Relaxed structures from a DFT study of randomly placed Sn atoms on Ru sites in Ru (P63/mmc); 3.1 per 100 lattice sites

They can include metastable forms, forms that only their symmetry keeps from distorting, and reference structures, such as a clean host or a free molecule. Many lattices were held, and may come from another functional. Learned potentials proposed many of the starting structures, and made any amorphous part.

A periodic cell (186 Ru and 6 Sn atoms), relaxed in PBEsol with the lattice free:
192
Lattice="5.3916 -9.342 -8.5403 10.7795 0.0033 8.5344 -5.3911 -9.3345 8.5324" pbc="T T T"
Ru 5.351 -10.901 -5.421
Ru 4.041 -8.565 -5.351
Ru 6.748 -8.532 -5.419
Sn 6.733 -10.189 -3.261
Ru 5.353 -7.743 -3.266
Ru 2.695 -12.452 -3.212
Ru 5.351 -12.532 -3.198
Ru 3.978 -10.114 -3.205
Ru 2.706 -7.783 -3.238
Ru 8.124 -7.728 -3.247
Ru 4.049 -5.458 -3.236
Ru 9.475 -10.081 -3.143
Ru 2.696 -15.557 -1.087
Ru 1.344 -13.235 -1.072
Ru 6.734 -13.224 -1.065
Ru 2.693 -10.904 -1.065
Ru 10.781 -10.891 -1.056
Ru 1.384 -8.575 -1.147
Ru 3.98 -8.568 -1.08
Ru 12.125 -8.53 -1.05
Ru 2.736 -6.282 -1.079
Ru 5.364 -6.156 -1.077
Ru 8.124 -6.142 -1.065
Sn 1.348 -3.889 -1.079
Ru 4.102 -3.909 -1.114
Ru 4.044 -13.229 -1.047
Ru 5.345 -10.943 -1.01
Ru 8.128 -10.938 -0.993
Ru 9.493 -8.561 -1.05
Sn 6.741 -8.488 -0.977
Ru -0.009 -17.107 1.04
Ru 2.706 -17.106 1.033
Ru 6.75 -5.47 1.046
Ru 9.444 -5.45 1.05
Ru 5.392 -3.14 0.984
Ru 1.352 -14.783 1.064
Ru 4.042 -14.788 1.058
Ru 6.74 -14.785 1.066
Ru 0.005 -12.453 1.051
Ru 5.389 -12.465 1.092
Ru 8.087 -12.466 1.092
Ru 2.69 -12.445 1.067
Ru 10.764 -12.449 1.09
Ru 1.372 -10.177 1.066
Ru 4.041 -10.115 1.077
Ru 9.44 -10.112 1.076
Ru 12.119 -10.107 1.079
Ru 14.812 -10.093 1.062
Sn -0.003 -7.794 1.076
Ru 2.748 -7.788 1.088
Ru 10.787 -7.787 1.078
Ru 13.483 -7.774 1.055
Ru 4.035 -5.45 1.067
Ru 1.392 -5.434 1.131
Ru -0.039 -3.12 1.129
Ru 2.725 -3.116 1.118
Ru 1.344 -0.771 1.064
Ru 6.739 -10.159 1.151
Ru 5.341 -7.766 1.164
Ru 8.138 -7.754 1.161
Ru 6.753 -3.973 3.118
Ru 9.457 -3.903 3.108
Ru 2.687 -1.575 3.127
Ru 4.026 -17.834 3.182
Ru 2.699 -15.558 3.167
Ru 5.394 -15.551 3.196
Ru 8.084 -15.566 3.198
Ru -0.004 -15.547 3.164
Ru -1.336 -13.228 3.17
Ru 1.351 -13.226 3.187
Ru 4.043 -13.229 3.195
Ru 6.74 -13.225 3.193
Ru 9.433 -13.23 3.208
Ru 12.121 -13.229 3.213
Ru 0.001 -10.892 3.204
Ru 2.698 -10.898 3.204
Ru 5.38 -10.905 3.222
Ru 8.098 -10.904 3.224
Ru 10.777 -10.893 3.199
Ru 13.464 -10.892 3.19
Ru 4.035 -8.576 3.235
Ru 6.738 -8.566 3.193
Ru 9.451 -8.576 3.222
Ru 12.131 -8.564 3.195
Ru 2.705 -6.23 3.222
Ru 5.385 -6.218 3.218
Ru 8.081 -6.207 3.22
Ru 10.78 -6.239 3.169
Ru 13.483 -6.226 3.175
Ru -1.374 -3.898 3.217
Ru 1.348 -3.887 3.194
Ru 4.022 -3.944 3.209
Sn 5.412 -1.56 3.19
Ru -1.382 -8.572 3.264
Ru 1.373 -8.58 3.277
Ru -0.009 -6.199 3.286
Ru 12.121 -5.474 5.238
Ru 5.4 -17.119 5.32
Ru 8.094 -17.105 5.335
Ru 1.348 -14.788 5.308
Ru 4.036 -14.776 5.31
Ru 6.745 -14.773 5.329
Ru 9.434 -14.775 5.329
Ru 12.128 -14.784 5.332
Ru 8.087 -12.455 5.335
Ru -2.675 -12.428 5.255
Ru 0.009 -12.443 5.296
Ru 2.702 -12.446 5.335
Ru 5.39 -12.446 5.328
Ru 10.775 -12.449 5.338
Ru -1.343 -10.124 5.324
Ru 1.348 -10.13 5.342
Ru 4.047 -10.124 5.324
Ru 6.73 -10.123 5.332
Ru 9.429 -10.135 5.321
Ru 12.134 -10.137 5.323
Ru -2.707 -7.767 5.336
Ru -0.008 -7.784 5.332
Ru 5.389 -7.777 5.34
Ru 8.076 -7.786 5.312
Ru 10.777 -7.78 5.336
Ru 6.716 -5.512 5.342
Ru 9.449 -5.501 5.314
Ru 2.726 -3.197 5.341
Sn 8.069 -3.1 5.321
Ru 10.812 -3.074 5.253
Ru 2.7 -7.786 5.356
Ru -1.362 -5.434 5.354
Ru 1.349 -5.446 5.363
Ru 4.038 -5.446 5.351
Ru 5.316 -3.137 5.423
Ru 6.724 -0.694 5.415
Ru 5.387 -15.557 7.449
Ru 1.345 -13.227 7.436
Ru 2.714 -10.892 7.444
Ru -2.681 -10.832 7.435
Ru -1.352 -8.553 7.448
Ru 6.726 -8.562 7.445
Ru 9.401 -8.571 7.393
Ru 1.349 -8.541 7.447
Ru 10.73 -6.243 7.413
Ru 9.443 -17.894 7.47
Ru 8.091 -15.55 7.453
Ru 10.779 -15.549 7.453
Ru 4.047 -13.227 7.451
Ru 6.742 -13.226 7.466
Ru 9.433 -13.225 7.452
Ru -0.006 -10.892 7.464
Ru 5.394 -10.887 7.469
Ru 8.083 -10.898 7.453
Ru 10.772 -10.896 7.458
Ru 4.043 -8.557 7.47
Ru -4.048 -8.55 7.466
Ru -0.003 -6.224 7.481
Ru 2.694 -6.229 7.478
Ru 5.379 -6.235 7.487
Ru 8.081 -6.228 7.472
Ru 4.02 -3.895 7.514
Ru 9.382 -3.916 7.514
Ru 8.097 -1.518 7.545
Ru 10.75 -1.488 7.462
Ru 6.719 -3.921 7.556
Ru -1.363 -10.089 9.517
Ru 1.373 -10.086 9.514
Ru 6.742 -14.783 9.58
Ru 9.427 -14.782 9.585
Ru 2.698 -12.448 9.589
Ru 5.401 -12.441 9.565
Ru 8.089 -12.436 9.586
Ru 9.408 -10.172 9.581
Ru 4.052 -10.105 9.566
Ru 6.747 -10.111 9.604
Ru 0 -7.773 9.58
Ru 2.695 -7.768 9.592
Ru 5.398 -7.782 9.605
Ru 8.018 -7.772 9.601
Ru 6.73 -5.456 9.629
Ru 4.036 -5.447 9.615
Ru 9.383 -5.404 9.619
Ru 8.08 -3.112 9.603
Ru 2.771 -10.859 11.647
Ru 6.751 -13.226 11.718
Ru 5.382 -10.871 11.707
Ru 8.09 -10.884 11.71
Ru 6.736 -8.553 11.731
Ru 1.374 -8.488 11.722
Ru 4.04 -8.543 11.718
Ru 5.392 -6.216 11.745
Ru 8.078 -6.224 11.737
Ru 4.082 -10.051 13.851
Ru 6.734 -10.107 13.858
Ru 5.382 -7.775 13.856

A periodic cell (186 Ru and 6 Sn atoms), relaxed in PBEsol with the lattice free:
192
Lattice="-8.0851 9.3357 -4.2723 -2.698 4.6584 12.8017 10.7836 9.335 -0.0083" pbc="T T T"
Ru -6.738 8.55 -3.209
Ru -5.388 10.883 -3.197
Ru -2.696 10.892 -3.213
Ru -4.008 13.133 -3.193
Ru -1.355 13.23 -3.197
Ru -0.002 15.531 -3.217
Ru 2.696 15.566 -3.211
Ru 1.367 17.891 -3.229
Ru 0.029 17.097 -1.156
Ru -1.357 5.445 -1.08
Ru 1.296 5.387 -1.102
Ru -4.035 5.453 -1.103
Ru -5.39 7.776 -1.065
Ru -2.683 7.786 -1.096
Ru -0.085 7.765 -1.067
Sn 2.622 7.81 -1.082
Ru -6.735 10.121 -1.089
Ru -4.047 10.119 -1.085
Ru -1.342 10.104 -1.075
Ru 6.752 10.11 -1.089
Ru 1.314 10.196 -1.082
Ru 4.055 10.171 -1.067
Ru -5.387 12.436 -1.06
Ru -2.689 12.436 -1.058
Ru -0.008 12.442 -1.076
Ru 2.682 12.444 -1.085
Ru 5.398 12.447 -1.065
Ru 8.103 12.442 -1.108
Ru -1.34 14.776 -1.064
Ru 1.354 14.78 -1.091
Ru 4.038 14.795 -1.116
Ru 2.697 17.108 -1.109
Ru -6.777 8.566 0.983
Ru -4.017 8.572 0.986
Ru 5.385 10.86 0.989
Ru 8.097 10.891 1.041
Ru 4.015 13.244 0.971
Ru 6.773 13.243 0.972
Ru 0.025 15.496 1.049
Ru 5.395 15.519 0.979
Ru 2.693 15.565 1.035
Ru 1.4 17.902 1.038
Ru -0.007 1.558 1.059
Ru 1.321 3.799 1.081
Ru -1.336 3.887 1.059
Ru -2.691 6.225 1.053
Ru -0.067 6.23 1.066
Ru 5.451 6.211 1.053
Ru -1.353 8.554 1.071
Ru 1.285 8.603 1.131
Ru 4.063 8.582 1.088
Ru 6.75 8.555 1.077
Ru -8.089 10.887 1.057
Ru -5.389 10.883 1.064
Ru -2.702 10.888 1.052
Ru 0.002 10.89 1.067
Ru 2.687 10.875 1.052
Ru -6.742 13.202 1.089
Ru -4.041 13.207 1.089
Ru -1.347 13.225 1.059
Ru 1.336 13.235 1.053
Ru -2.709 15.497 1.092
Sn -1.349 17.884 1.07
Sn 2.69 6.122 1.17
Ru 5.367 7.76 3.14
Ru 6.793 10.093 3.128
Ru -0.009 3.1 3.212
Ru -1.348 5.45 3.211
Ru -3.983 5.455 3.201
Sn -5.388 7.792 3.191
Ru -2.634 7.762 3.207
Ru -0.016 7.767 3.215
Ru -1.36 10.108 3.19
Ru 1.343 10.124 3.218
Ru 4.003 10.065 3.213
Ru 9.435 10.111 3.183
Ru -6.762 10.172 3.201
Ru -4.02 10.172 3.196
Ru -8.083 12.433 3.215
Ru -5.394 12.436 3.193
Ru -2.697 12.43 3.197
Ru 2.637 12.439 3.18
Sn 5.4 12.444 3.172
Ru 8.153 12.446 3.178
Ru 0.007 12.454 3.198
Ru -4.044 14.773 3.211
Ru -1.354 14.778 3.2
Ru 1.35 14.773 3.194
Ru 3.988 14.792 3.185
Ru 2.639 17.103 3.193
Ru 1.356 19.444 3.189
Ru 1.302 5.406 3.306
Ru 4.083 5.397 3.297
Ru 2.694 7.807 3.273
Ru -2.725 17.083 3.264
Ru 0.036 17.106 3.261
Ru -2.692 6.23 5.347
Ru 2.691 6.215 5.335
Ru -1.347 8.55 5.339
Ru -8.092 10.893 5.337
Ru -5.39 10.887 5.333
Ru -2.696 10.89 5.341
Ru -0.01 10.876 5.313
Ru 2.691 10.866 5.302
Ru 8.134 10.937 5.33
Ru -9.428 13.226 5.339
Ru -6.739 13.221 5.334
Ru -4.052 13.217 5.331
Ru -1.362 13.229 5.301
Ru 1.343 13.221 5.334
Ru -5.391 15.542 5.32
Ru -2.701 15.54 5.349
Ru -0.02 15.556 5.315
Ru 2.711 15.575 5.304
Ru -1.35 17.887 5.317
Ru 1.352 17.902 5.339
Ru 0.019 20.229 5.337
Ru -1.351 3.881 5.358
Ru -0.018 6.224 5.367
Ru -4.013 8.572 5.405
Ru 1.344 8.554 5.355
Ru 3.985 8.551 5.362
Ru 5.346 10.9 5.394
Ru 4.04 13.236 5.379
Ru 6.777 13.233 5.401
Ru 5.389 15.526 5.396
Ru -4.053 17.889 5.351
Ru 4.023 17.911 5.388
Ru -1.357 10.104 7.441
Ru -2.709 12.436 7.434
Ru -0.036 12.421 7.376
Ru 2.733 12.408 7.38
Ru 5.402 12.448 7.45
Ru -1.343 14.785 7.435
Ru 1.356 14.838 7.354
Ru -0.006 17.116 7.441
Ru 1.347 19.449 7.446
Ru -1.348 5.449 7.478
Ru 1.341 5.442 7.478
Ru -5.39 7.778 7.451
Ru -2.688 7.769 7.484
Ru -0.002 7.769 7.478
Ru 2.689 7.766 7.477
Ru -6.738 10.127 7.47
Ru -4.044 10.121 7.479
Ru 1.352 10.11 7.457
Ru 4.044 10.095 7.476
Ru 6.744 10.14 7.549
Ru -8.086 12.445 7.477
Ru -5.4 12.44 7.452
Ru 8.104 12.445 7.489
Ru -6.734 14.766 7.461
Ru -4.048 14.77 7.461
Ru 4.033 14.787 7.469
Ru 6.758 14.781 7.491
Ru -5.397 17.101 7.456
Ru -2.693 17.105 7.455
Ru 2.696 17.121 7.466
Ru -1.337 19.447 7.46
Ru 0.013 21.776 7.451
Ru -0.01 10.828 9.541
Ru -1.421 13.252 9.517
Sn 1.421 13.268 9.482
Ru -2.689 6.217 9.602
Ru -0.003 6.211 9.615
Ru -1.346 8.549 9.581
Ru 1.348 8.535 9.589
Ru -4.042 8.551 9.595
Ru 2.723 10.824 9.585
Ru -8.085 10.891 9.596
Ru -5.397 10.891 9.586
Ru -2.692 10.892 9.594
Ru 5.379 10.897 9.608
Ru -6.74 13.21 9.593
Ru -4.039 13.212 9.574
Ru 4.133 13.231 9.595
Ru 6.738 13.215 9.603
Ru -2.701 15.553 9.58
Ru -0.046 15.612 9.586
Ru 2.752 15.626 9.569
Ru 5.396 15.556 9.589
Ru -1.337 17.882 9.575
Ru 1.34 17.881 9.589
Ru 4.043 17.89 9.581
Ru -1.352 5.435 11.732
Ru -2.691 7.765 11.723
Ru -0.001 7.77 11.737
Ru 1.393 10.055 11.683
Ru 4.056 10.098 11.735
Ru 5.392 12.437 11.73
Ru 6.744 14.769 11.743
Ru 2.76 12.418 11.77

A periodic cell (186 Ru and 6 Sn atoms), relaxed in PBEsol with the lattice free:
192
Lattice="1.3478 -2.3377 12.8007 -12.1298 -7.0008 0.0022 6.7394 -11.6675 -4.263" pbc="T T T"
Ru 2.665 -12.425 -3.281
Ru 5.418 -12.445 -3.262
Ru -5.38 -17.103 -3.222
Ru -2.686 -17.104 -3.186
Ru -4.036 -14.766 -3.179
Ru -1.366 -14.772 -3.208
Ru 1.35 -14.785 -3.196
Ru -0.02 -12.435 -3.235
Ru 4.037 -10.101 -3.179
Ru -1.309 -8.569 -1.165
Ru -2.69 -6.172 -1.159
Ru -4.037 -17.891 -1.071
Ru -5.391 -15.553 -1.067
Ru -0.029 -15.583 -1.13
Ru -2.703 -15.545 -1.077
Ru -6.738 -13.215 -1.068
Ru -4.046 -13.217 -1.062
Ru -1.348 -13.215 -1.071
Ru 1.264 -13.195 -1.146
Sn 4.033 -13.224 -1.073
Ru -8.084 -10.893 -1.06
Ru -5.396 -10.894 -1.077
Ru -2.703 -10.879 -1.08
Ru -0.018 -10.887 -1.083
Ru 2.633 -10.836 -1.144
Ru 5.452 -10.837 -1.124
Ru -6.751 -8.561 -1.084
Ru -4.073 -8.576 -1.142
Ru 1.358 -8.557 -1.08
Ru 4.053 -8.521 -1.132
Ru 0.004 -6.216 -1.083
Ru 2.694 -6.209 -1.074
Ru 1.35 -3.885 -1.063
Ru -5.33 -17.088 1.046
Ru -4.062 -10.165 1.025
Ru -5.457 -7.768 1.018
Sn -2.637 -7.743 0.987
Ru -6.745 -5.451 1.041
Ru -4.083 -5.41 1.035
Ru -1.285 -5.38 1.044
Ru -2.687 -3.148 0.983
Ru -2.692 -17.104 1.057
Ru -4.034 -14.782 1.075
Ru -1.406 -14.771 1.068
Sn 1.35 -14.784 1.08
Ru -6.699 -14.73 1.074
Ru -8.087 -12.455 1.067
Ru 5.444 -12.504 1.124
Ru -5.406 -12.444 1.065
Ru -2.695 -12.444 1.061
Ru -0.048 -12.389 1.066
Ru 2.678 -12.44 1.142
Ru -1.321 -10.177 1.076
Ru -9.433 -10.106 1.062
Ru -6.738 -10.107 1.067
Ru 1.275 -10.094 1.072
Sn 4.047 -10.116 1.081
Ru -10.77 -7.793 1.085
Ru -8.084 -7.788 1.053
Ru 0.079 -7.757 1.058
Ru 2.66 -7.726 1.064
Ru 1.362 -5.451 1.068
Ru 0 -3.104 1.054
Ru -4.038 -17.857 3.143
Ru -4.059 -3.958 3.138
Ru -1.349 -17.896 3.219
Ru -5.397 -15.558 3.205
Ru -2.696 -15.558 3.204
Ru -6.735 -13.221 3.212
Ru -4.044 -13.222 3.211
Ru -1.359 -13.222 3.215
Ru 4.043 -13.225 3.196
Ru 6.732 -13.247 3.163
Ru -5.441 -10.956 3.21
Ru -8.085 -10.9 3.198
Ru -2.663 -10.943 3.21
Ru -0.01 -10.893 3.225
Ru -9.438 -8.557 3.202
Ru -6.819 -8.577 3.206
Ru 1.349 -8.553 3.22
Ru -8.077 -6.231 3.201
Ru -5.418 -6.16 3.187
Ru -2.673 -6.172 3.242
Ru -0.006 -6.223 3.199
Ru 2.703 -6.229 3.212
Ru -1.299 -3.947 3.207
Ru 1.354 -3.888 3.21
Ru 0.064 -1.569 3.188
Ru -0.031 -15.58 3.279
Ru 2.717 -15.586 3.283
Ru 1.335 -13.2 3.293
Ru 2.669 -10.903 3.29
Ru 5.425 -10.902 3.282
Sn -4.106 -8.594 3.287
Ru -1.287 -8.579 3.257
Ru 4.047 -8.523 3.271
Sn -4.031 -19.446 5.345
Ru -2.657 -17.061 5.347
Ru -4.049 -14.79 5.341
Ru 1.338 -14.782 5.326
Ru 4.058 -14.777 5.347
Ru -8.086 -12.452 5.336
Ru -5.398 -12.453 5.35
Ru -2.691 -12.451 5.343
Ru -9.425 -10.133 5.323
Ru -6.739 -10.125 5.34
Ru 4.046 -10.11 5.328
Ru -8.079 -7.773 5.334
Ru 1.358 -5.454 5.334
Ru 0.001 -3.112 5.319
Ru -5.417 -17.063 5.358
Ru -0.005 -17.125 5.359
Ru -6.724 -14.782 5.357
Ru -1.366 -14.784 5.356
Ru 2.706 -12.456 5.36
Ru 5.328 -12.45 5.362
Ru -0.018 -12.441 5.357
Ru -4.05 -10.177 5.427
Ru -1.356 -10.125 5.364
Ru 1.331 -10.108 5.356
Ru -10.776 -7.785 5.358
Ru -5.437 -7.767 5.432
Ru -2.663 -7.758 5.412
Ru 0.023 -7.783 5.351
Ru 2.692 -7.773 5.353
Ru -6.765 -5.505 5.351
Ru -4.027 -5.517 5.362
Ru -1.332 -5.453 5.355
Ru -2.615 -3.143 5.41
Ru -9.402 -8.589 7.404
Ru 0.01 -6.229 7.448
Ru -4.044 -17.853 7.547
Ru -1.353 -17.894 7.479
Ru -2.696 -15.551 7.487
Ru -0.006 -15.561 7.479
Ru 2.678 -15.563 7.452
Ru -5.395 -15.548 7.476
Ru -6.74 -13.228 7.479
Ru -4.047 -13.23 7.468
Ru -1.349 -13.229 7.469
Ru 1.342 -13.226 7.464
Ru 4.034 -13.21 7.454
Ru 6.714 -13.227 7.526
Ru -8.082 -10.902 7.461
Ru -5.404 -10.907 7.489
Ru -2.684 -10.905 7.493
Ru -0.003 -10.891 7.476
Ru 2.699 -10.89 7.475
Ru 5.391 -10.897 7.479
Ru -6.746 -8.568 7.485
Ru -4.041 -8.563 7.471
Ru -1.33 -8.569 7.481
Ru 1.358 -8.558 7.471
Ru 4.045 -8.551 7.469
Ru -5.396 -6.213 7.494
Ru -2.69 -6.222 7.489
Ru 2.701 -6.226 7.471
Ru -1.333 -3.908 7.501
Ru 1.356 -3.898 7.458
Ru -5.394 -17.098 9.61
Ru -6.739 -14.781 9.614
Ru -4.046 -14.783 9.6
Ru -1.353 -14.779 9.612
Ru -5.391 -12.458 9.617
Ru -2.703 -12.463 9.588
Ru -0.007 -12.461 9.58
Ru -8.085 -12.442 9.604
Ru 2.674 -12.439 9.586
Ru -9.407 -10.179 9.604
Ru -6.749 -10.117 9.594
Ru -4.053 -10.115 9.585
Ru -1.351 -10.113 9.602
Ru 1.365 -10.102 9.586
Ru 4.039 -10.102 9.571
Ru -8.025 -7.777 9.607
Ru -5.397 -7.783 9.6
Ru -2.706 -7.779 9.572
Ru 0.015 -7.775 9.581
Ru 2.696 -7.785 9.604
Ru -4.042 -5.467 9.624
Ru -1.344 -5.443 9.604
Ru 1.353 -5.448 9.601
Ru -0.019 -3.18 9.597
Ru -8.084 -10.898 11.736
Ru -6.736 -8.563 11.743
Ru -4.039 -8.555 11.716
Ru -5.389 -6.221 11.734
Ru -2.712 -6.234 11.717
Ru 0.024 -6.222 11.704
Ru 1.367 -3.896 11.717
Ru -9.397 -8.58 11.804
Ru -1.348 -3.895 11.755
